DFT results

At the r²SCAN+U level, a neutral Fe vacancy in FeNbO4 (space group C2/m) (Fe-rich) shows a change in total magnetization of 2 μB.

At the hybrid DFT (HSE06) level, a (001)-oriented CuAu-I Ga₀.₅Al₀.₅As surface (outermost layer half a plane of Ga, subsurface As, from the bulk band edges) shows an IP of 5.27 eV.

According to DFT (r2SCAN), a random alloy of Bi12Ti0.333Sn0.667O20 (space group I23) has a mean nearest-neighbor Ti–O bond distance of 1.83 Å and a mean nearest-neighbor Sn–O bond distance of 1.96 Å.

At the DFT (r2SCAN) level, a (110)-oriented orthorhombic Cr₂Bi₆O₁₅ surface (space group Ccc2, No. 37) (outermost layer O, subsurface Cr, O, O, O, Bi, O and Bi) shows an out-of-plane displacement of outer oxygen atoms (positive away from the slab centre) of -0.31 Å.

According to r²SCAN+rVV10, the (001) face of tetragonal beryllium hypophosphite (Be(H₂PO₂)₂) (space group P4₁2₁2, No. 92) (outermost layer H, subsurface P) has an E_cleav of 21.4 meV/Å^2 and a tensile surface stress τ averaged over in-plane directions of 0.2 N/m.

At the DFT (r2SCAN) level, a (010)-oriented triclinic Cu₅Ba₁₀O₁₇ surface (space group P1̄, No. 2) (outermost layer half a plane of Cu, subsurface O, Ba and O) shows an out-of-plane displacement of outer copper atoms (positive away from the slab centre) of -0.61 Å.

According to DFT (r2SCAN), the neutral calcium vacancy in orthorhombic Ga₂Pt₂Ca₃ (space group Pbcm, No. 57) (8e site (0.36, 0.61, 0.6), under Ca-rich conditions) has a defect formation enthalpy ΔHf of 2.43 eV.

According to DFT (r2SCAN), dilute-limit Si incorporation in hexagonal Sn₆Mn₆Hf (space group P6/mmm, No. 191) (remark: it replaces Sn) has an enthalpy of dissolution per solute atom at saturation of 0.89 eV and a volume change of -13.7 Å³ per solute atom.

According to r²SCAN+U+rVV10, a (001)-oriented monoclinic Mo₂KO₂Cl₇ surface (space group C2/c, No. 15) (outermost layer Cl, subsurface Cl) has a position of filled surface states above the valence band edge of 0.27 eV and a tensile surface stress τ averaged over in-plane directions of 0.1 N/m.

According to DFT (r2SCAN), a (001)-oriented orthorhombic GaCo₃ surface (space group Pmmn, No. 59) (outermost layer CoGa, subsurface 2 Co) has a γ_surf of 1.59 J/m².

According to hybrid DFT (HSE06), migration of the molybdenum interstitial in β-gallium(III) oxide (4+ charge state, unpaired electrons: 2) (remark: r2SCAN's barrier changed by +0.31 eV from the smaller supercell to the larger, so it may not be converged in the cell's size; In r2SCAN a form with the displaced host atom further from the guest, or the host further rearranged, lies up to 0.3 eV below the lowest compact form; r2SCAN's value in the smaller cell, where this and the later corrections are taken, differs from the larger cell's by 0.32 eV; this method missed its lab check) has a migration energy along the [0 0 1] direction of 1.36 eV.

According to r²SCAN+rVV10 with HSE06 band edges, dysprosium on the calcium site in monoclinic AgCaSbTe₃ (space group P2₁/m, No. 11) (remark: 4f levels left out) has a transition level (+/-) above Ev of 1.02 eV and a transition level (+/-) below Ec of 0.20 eV.

At the r²SCAN+rVV10 level, a self-localized hole in tetragonal In₂GeSe (space group I4̄2d, No. 122) (remark: no self-trapped carrier was found) shows a polaron stabilization energy of 0.00 eV.

According to r²SCAN with HSE06 band edges, lanthanum on the strontium site in rhombohedral tristrontium tungstate (Sr₃WO₆) (space group R3̄, No. 148) (remark: further charges may be stable) has a photoluminescence linewidth at 300 K for recombination of a valence-band hole with the defect in charge state 0 of 0.68 eV.

At the hybrid DFT (HSE06) level, zinc on the aluminum site adjacent to lanthanum on the aluminum site in alpha-aluminum oxide shows a pair binding energy (positive = bound) for EF at midgap of 0.11 eV, a pair binding energy (positive = bound) for EF at the CBM of 0.11 eV and a pair binding energy (positive = bound) for neutral defects of 0.75 eV.

At the DFT (r2SCAN) level, the neutral zinc vacancy in rhombohedral indium gallium zinc oxide (ZnInGaO₄) (space group R3m, No. 160) (Zn-rich regime) shows a defect formation enthalpy ΔHf of 6.80 eV.

According to DFT (r2SCAN), a (110)-oriented D0c AlPt₃ surface (outermost layer Pt₂Al₂, subsurface Pt) has a work function Φ of 4.99 eV.

According to DFT (r2SCAN), the (110) face of tetragonal dinickel boride (Ni₂B) (space group I4/mcm, No. 140) (outermost layer Ni, subsurface 2 B) has a work function Φ of 4.73 eV.

According to r²SCAN with HSE06 band edges, Li on Mg's site in BaMg3TiN4 (space group Cm) (site 2a at 0.18 0 0.56) has an acceptor level (0/-) above Ev of 0.73 eV and an acceptor level (0/-) below Ec of 2.60 eV.

At the hybrid DFT (HSE06) level, Ga on Hf's site next to La on Hf's site in HfZrO4 (space group Pc) (an ordered alloy) shows a pair binding energy (positive = bound) for EF at midgap of 0.11 eV.

According to r²SCAN+rVV10 with HSE06 band edges, oxygen on the nitrogen site in triclinic C₂₀H₄₄Li₂N₄ (space group P1̄, No. 2) (Wyckoff position 2i (0.11, 0.59, 0.21), chemical potentials set by the decomposition products) has a defect formation energy E^f for a mid-gap Fermi level of 1.62 eV.

According to DFT (r2SCAN), a (001)-oriented monoclinic PdMnSb₄ surface (space group P2/m, No. 10) (outermost layer Sb, subsurface Mn) has a work function Φ of 4.83 eV.

At the r²SCAN with HSE06 band edges level, Sb on Ga's site in Ga2SbP (space group I-42d) (remark: further charges may be stable) shows a double donor level (2+/+) above Ev of 0.43 eV, a double donor level (2+/+) below Ec of 1.17 eV, a donor level (+/0) above Ev of 0.78 eV, a donor level (+/0) below Ec of 0.82 eV, a transition level (0/2-) above Ev of 1.56 eV and a transition level (0/2-) below Ec of 0.04 eV.

According to DFT (r2SCAN), the neutral zirconium vacancy in tetragonal zirconium silicon sulfide (ZrSiS) (space group P4/nmm, No. 129) (Zr-rich regime) has a formation energy before geometry optimization of 4.75 eV and a change in total magnetization of 0.0 μB.